Computed values

[HSE06 on r2SCAN geometries] fluorinated (-111) facet of m-HfO2 carrying 18.3 F per nm², recoil ejection of F from the surface, F knocked outward at 0° to the surface normal, no atom higher, 1 F-Hf bond to the substrate, 1.31 nm² supercell at 0 K (remark: not checked against measurements): energy to remove a neutral F atom to infinity without relaxation = 6.90 eV
[RPBE on r2SCAN geometries] H-terminated Si(110) (one H per surface Si) after addition of 0.8 HCl per nm², recoil ejection of Cl from the surface, outward normal impulse on the chlorine atom, bound to 1 surface silicon atom and recessed 0.85 Å from the highest atom, 1.25 nm² simulation cell at 0 K (remark: the same calculation in r2SCAN missed its lab check on differences between elements' cohesive energies): energy to remove a neutral Cl atom to infinity without relaxation = 3.79 eV